Formula  Symmetry  Functional  Result
BaPd2Ge  Cmcm  r2SCAN meta-GGA  states at the Fermi level 0.41 per eV per atom
hexagonal LuCd2  P6/mmm, #191  r2SCAN meta-GGA  interband ε2 (0.5 eV) 18; interband ε2 (0.75 eV) 11; interband ε2 (1 eV) 16; interband ε2 (1.25 eV) 22; interband ε2 (1.5 eV) 20; interband ε2 (2 eV) 11
triclinic C12H16Cl2N2Si  P-1, #2  r²SCAN+rVV10  elastic constant (C44) 9.0 GPa; elastic constant (C55) 9.5 GPa; elastic constant (C66) 8.4 GPa; elastic constant (C14) 1.3 GPa; elastic constant (C15) 2.0 GPa; elastic constant (C16) -2.1 GPa
orthorhombic FrGdHgSe3  Cmcm, #63  r²SCAN+rVV10  mean spins with what they induce (Gd) 7 μB